DFT results

Compound & Case & Theory & Remark & Result \\
\hline
(0001) face of bare ruthenium & ordered monolayer of the phosphonic acid C10H6F17O3P (R-PO(OH)2 → RPO3H* + ½ H2, R = 1H,1H,2H,2H-perfluorodecyl), surface density 2.27 molecules per nm², 1 in each cell & BEEF-vdW on rev-vdW-DF2 geometries & this kind of calculation missed its lab check; such changes were mostly too negative & WF shift vs. uncoated substrate -0.60 eV \\
bare monoclinic ZrO2(001) substrate & ordered monolayer of the carboxylic acid C7H6O2 (R-COOH → RCOO* + H*, R = phenyl, H* on a surface anion), surface density 3.73 molecules per nm², 1 in each cell & r²SCAN+rVV10 on rev-vdW-DF2 geometries & this kind of calculation missed its lab check; such changes were mostly too negative; the surface may rebuild to a lower form; includes a rearrangement of the surface & coating-induced work function change Δφ from the vacuum level shift under flat-band conditions -2.01 eV \\